Crystal & Symmetry & System & Functional & Calculated band gap [eV] \\
\hline
TaPt5 & Cmmm & (100) surface, 9.8 Å slab & HSE06 & 0.00 \\
Ni3P & - & (001) slab, t ≈ 10 Å, outermost Ni atoms replaced with Co & HISS & 0.00 \\
Cd2HgTe3 & - & (010) slab, ~14 Å thick ({110} of the parent cubic lattice) & HSE06 & 1.60 \\
WSeTe & Pmmn & - & HISS & 1.36 \\
IrCoGa2 & P4/mmm & - & HSE06 & 0.00 \\
FePt2Ni6 & C2/m & - & HSE06 & 0.00 \\
Zr3PtCu2Al3 & P-62m & (10-10) surface, 22.7 Å film & GAM & 0.00 \\
Mg2Cd3S4Te & R3m & (11-20) surface, 8.3 Å slab & HSE06 & 2.52 \\